Computed values

Within r2SCAN+rVV10, hexagonal ordered AlSe₀.₂₅S₀.₇₅ (P6₃/mmc, #194) is found to have a volume of 22.7 A^3/atom. hexagonal Mg₄Zr₅ (P6₃mc, #186) was studied in r2SCAN, where its computed Eg equals 0.00 eV. orthorhombic Bi₃Ge₂O₁₁Pt (Pnnn, #48) was studied in r2SCAN, where its volume equals 11.7 A^3/atom. Within HSE06, orthorhombic AlCaNdO₄ (Pnma, #62) (remark: without spin-orbit coupling) is found to have a HSE06 Fermi surface complexity factor for electrons of 1, a smallest principal electron effective mass (HSE06) of 0.52 m0, a HSE06 electron effective mass along the heaviest direction of 0.54 m0, a minimum vertical separation between the two lowest conduction bands near the CBM (HSE06) of 0.89 eV, an assured Nv*K* for electrons (HSE06) of 1 and an assured electron density-of-states effective mass (HSE06) of 0.52 m0. orthorhombic Al₂O₄V (Imma, #74) was studied in r2SCAN, where its mass density equals 4.19 g/cc, its energy relative to the most stable decomposition products equals 71 meV/atom and its E_coh per atom equals 6.27 eV/atom. Within HSE06, rhombohedral In₁₅IrO₂₄ (R-3, #148) is found to have a formation energy of -1.57 eV/atom. Within r2SCAN, against HSE06's band edges, a fluorine interstitial in monoclinic AlO₄Sb (P2/c, #13) is found to have a donor level below the CBM of 1.86 eV, an acceptor ionization energy ΔEA from the valence band edge of 2.48 eV and an ionization energy of the deepest defect level, measured from the nearer band edge of 1.86 eV. Within r2SCAN+rVV10, monoclinic AuGa₁₆Ni₇S₃₂ (C2/m, #12) is found to have a volume of 19.6 A^3/atom. rhombohedral CdLi₂Te₂ (R3m, #160) was studied in r2SCAN+rVV10, where its bulk modulus B equals 27 GPa. Within r2SCAN+rVV10, hexagonal Ba₃SnTe₅ (P6₃, #173) is found to have a volume of 38.1 A^3/atom. Within r2SCAN, Ta2Ni3Pd3 (P4mm) is found to have a formation energy of -0.37 eV/atom. Within HSE06, hexagonal ordered WSe₁.₅S₀.₅ (P6₃/mmc, #194) is found to have a computed direct gap Eg^dir of 1.78 eV and a computed Eg^SOC of 1.40 eV. Li2MnHfO4 (P4122) was studied in r2SCAN+U, where its formation energy equals -2.79 eV/atom. Pt7Te (I4/mmm) was studied in r2SCAN+rVV10, where its volume equals 17.2 A^3/atom. tetragonal BeI₄Sr(321) surface (I4₁/amd, #141) was studied in r2SCAN+rVV10, where its E_surf equals 0.24 J m⁻². Within r2SCANh, triclinic Ge₆In₁₄NiS₂₈ (P-1, #2) is found to have a volume of 22.6 A^3/atom. tetragonal B₂BeGa₂Ni₅ (P4/mbm, #127) was studied in r2SCAN, where its volume equals 9.8 A^3/atom. rock-salt CaSe (Fm-3m, #225) was studied in r2SCAN+rVV10, where its net spin moment equals 0.00 Bohr magnetons per atom. Within r2SCAN, the (131) surface of ScNb5C6 (C2/m) is found to have a WF of 3.50 eV. AlSiCN (P3m1) was studied in r2SCAN+rVV10, where its mass density equals 3.25 g/cc, its energy relative to the most stable decomposition products equals 39 meV/atom and its E_coh per atom equals 6.23 eV/atom. hexagonal Al₃BC(10-10) surface (P6₃cm, #185) was studied in r2SCAN, where its E_surf equals 1.97 J m⁻². Within r2SCAN+rVV10, As2Te2S (R-3m) is found to have a volume of 25.7 A^3/atom. Within r2SCAN, orthorhombic Be₂NiRhTa₂(023) surface (Cmcm, #63) (no spin) is found to have an E_surf of 2.40 J m⁻². rhombohedral Ac₃CdP₃Te (R3m, #160) was studied in r2SCANh, where its volume equals 31.9 A^3/atom. Within r2SCAN+U, a hydrogen interstitial in tetragonal AlCaCeO₄ (I4mm, #107) is found to have an effective volume of one added hydrogen atom of 0.0 Å³ and a difference in total cell magnetic moment (with minus without one interstitial H atom) of -1 Bohr magnetons. Within r2SCAN, triclinic La₂O₆Te (P1, #1) is found to have a formation energy of -2.72 eV/atom. Within r2SCAN+U (on a learned potential's structures, which DFT didn't relax again where its forces were small, with any size correction from that potential's own relaxations), YFeGe2O7 (C2/m) (ion: Cu, by: interstitial, directions: 1) is found to have a lowest energy barrier for long-range migration of interstitial Cu of 0.7 eV. Within r2SCAN+rVV10, tetragonal Ag₄Cd₆In₇Li₃S₂₀ (I-4, #82) is found to have a formation energy of -0.77 eV/atom. MgMnGa2 (P4/mmm) was studied in r2SCAN, where its bulk modulus B equals 72 GPa. Within r2SCAN, tetragonal NdOsSi₃ (I4mm, #107) is found to have a surface energy of the most stable facet and termination of 1.19 J m⁻². cubic Cu₃PSe₄ (P-43m, #215) was studied in r2SCAN+rVV10, where its shear modulus of elasticity equals 26 GPa and its Young's modulus equals 70 GPa. 3R-MoS2 (R3m) was studied in r2SCAN+D4, where its net spin moment equals 0.00 Bohr magnetons per atom.